First-principles data

gallium nitride (GaN), on the lattice of AlN by MACE-MPA-0 (machine-learned potential) → Voigt–Reuss–Hill shear modulus 93.57 GPa, Young's modulus (Voigt–Reuss–Hill average) 246.7 GPa, elastic stiffness constant C11 381.2 GPa, elastic stiffness constant C12 188.8 GPa, elastic stiffness constant C13 135.6 GPa, elastic stiffness constant C33 359.7 GPa [experimental value: unstrained GaN (P63mc): shear modulus = 118 GPa, Young's modulus = 320 GPa; unstrained GaN (wurtzite, P63mc): C11 = 390 GPa (single crystal, bulk), C12 = 145 GPa, C13 = 106 GPa (single crystal, bulk), C33 = 398 GPa (single crystal, bulk)]
cadmium mercury telluride (CdHg4Te5) in I-4m2, no. 119 by DFT (PBE) → Voigt–Reuss–Hill shear modulus 12.94 GPa, Young's modulus (Voigt–Reuss–Hill average) 34.47 GPa, elastic stiffness constant C11 55.85 GPa, elastic stiffness constant C12 18.39 GPa, elastic stiffness constant C13 29.14 GPa, elastic stiffness constant C33 43.39 GPa [experimental value: Hg0.8Cd0.2Te (alloy, F-43m): Young's modulus = 48.1 GPa (single crystal, (111) face, Bridgman-grown)]
O8PbSi2Sn in Pm, no. 6 by MACE-MPA-0 (machine-learned potential) → Voigt–Reuss–Hill shear modulus 98.42 GPa, Young's modulus (Voigt–Reuss–Hill average) 252.0 GPa, Poisson's ratio (Voigt–Reuss–Hill average) 0.280, longitudinal sound velocity v_l (polycrystalline) 6.997 km s⁻¹, polycrystalline shear wave velocity 3.867 km s⁻¹, θ_D from the mean sound velocity 581.7 K
wurtzite CdO in P63mc by DFT (PBEsol) → Voigt–Reuss–Hill shear modulus 16.27 GPa, Young's modulus (Voigt–Reuss–Hill average) 46.36 GPa, elastic stiffness constant C11 137.2 GPa, elastic stiffness constant C12 105.2 GPa, elastic stiffness constant C13 90.77 GPa, elastic stiffness constant C33 103.7 GPa